crystal	system	method	remark	result
InP(001)-(2×2), H-covered	reaction GaCl3(g) + H* → GaCl2* + HCl(g) (exchange with a surface group; the molecule's Cl atom bonds to the surface group's H atom, and the rest of the molecule stays on the surface) at a surface P atom, every dimer bearing a single H, lateral cell area of 1.39 nm²	transition-state theory on HSE06-D3(BJ)//r2SCAN+rVV10	not checked against measurements; the products lie above the transition state; the saddle may be that of another motion	log10 of the reaction rate per free site in s⁻¹ from the gas at 1 Torr and 700 °C 3.2; base-10 logarithm of the rate constant (s⁻¹) at 400 °C, with the adsorbed state as the initial state -0.4; base-10 logarithm of the rate constant (s⁻¹) at 550 °C, with the adsorbed state as the initial state 2.1; base-10 logarithm of the rate constant (s⁻¹) at 700 °C, with the adsorbed state as the initial state 3.9
bare amorphous Al2O3	surface Al atom (bonded to 4 O, and to Cl of the adsorbate; 1.0 Å below the adsorbate-free surface's top heavy atom) beside reacted BCl3 (split into BCl2 (on Al and O) and Cl (on Al)), coverage 0.90 per nm²	PBEsol ΔSCF on r2SCAN+rVV10 geometries	its lab check passed, but had no case like this; one small patch, and a learned potential made the glass; its calibration, in a metal, may not carry over; other products may be lower	Al 2p3/2 binding energy (referenced to the vacuum level of the adsorbate-free surface, calibrated to one measured line) 80.34 eV
the reaction Ir(CH3C(O)CHC(CH2)O)(acac)* → Ir(acac)* + CH3C(O)CHC(CH2)O* on Al/Ir-terminated IrAl(110)	acac: acetylacetonate	harmonic transition-state theory on RPBE//rev-vdW-DF2	-	log10 of the forward rate constant in s⁻¹ at 200 °C 9.2; log10 of the forward rate constant in s⁻¹ at 300 °C 10.0; log10 of the forward rate constant in s⁻¹ at 400 °C 10.6; base-10 logarithm of the per-site reverse rate constant in s⁻¹ at 300 °C and unit coverages 12.1
aqueous conversion of [Si(C3H2O4)2(OH)2]²⁻ (octahedral, singlet, ligand bound by 4 carboxyl O) to [Si(C3H2O4)(C3H3O4)(OH)3]²⁻ (trigonal bipyramidal, singlet, ligand bound by 2 carboxyl O, protonated at carboxyl O)	balanced by liquid water; ligand, in any protonation state: malonate	ωB97M-V/SMD//B3LYP-D4 with 12 explicit outer waters and a learned potential's vibrations	not checked against measurements; unsure by about 10 kJ/mol	standard free energy change ΔG° at 25 °C 35.0 kJ mol⁻¹